DFT results

## substitutional Mo on the Ru site in amorphous Ru50Ti50, arithmetic mean over sites
PBEsol on r2SCAN geometries results
remark: the same calculation in r2SCAN missed its lab check; a learned potential made the glass; sites were chosen for an easy hop of the host's atom
relative activation energy for vacancy hopping vs Ru (barrier difference less binding): -0.03 eV